With DFT (r2SCAN), we obtain for a neutral vacant Fe site (Va_{Fe}) in FeNiAl2 (P4/mmm, No. 123) a net moment change per monovacancy (ΔM_vac) of 1.41 Bohr magnetons.

Calculations on Pb13TcS14 (R-3, No. 148) with r²SCAN+rVV10 yield a crystallographic density Dx of 7.53 g/cm^3, a ΔE vs. competing phases of 81 meV atom⁻¹, a cohesive energy of 3.78 eV per atom and a DOS at EF of 0.21 per eV per atom.

Calculations on the (20-1) surface of GaAl2Te3 (C2/m) with r²SCAN+rVV10 yield an ionization potential of 5.18 eV.

Calculations on Mg18GeSe6S13 (R3, No. 146) with evGW0 from r²SCAN yield an evGW0 direct band gap of 4.09 eV.

Calculations on Co8Ge3As5 (Pm) with DFT (r2SCAN) yield a shear modulus of elasticity of 104 GPa and a Young modulus of 260 GPa.

Calculations on CaCu3Ti4O12 (Im-3) (ion: O, by: vacancy, directions: 3) with r²SCAN+U (on a learned potential's structures, which DFT didn't relax again where its forces were small, with any size correction from that potential's own relaxations) yield an activation barrier for oxygen vacancy migration in three dimensions of 0.87 eV.

Calculations on the (0 0 1) surface plane of YHfNi2 (Amm2, No. 38) (NSP calculation) with DFT (r2SCAN) yield a surface energy per unit area of 1.30 J m⁻².

Calculations on Tl2HgSiS4 (I-42m, No. 121) with G0W0 with spin-orbit coupling yield a theoretical band gap of 1.98 eV.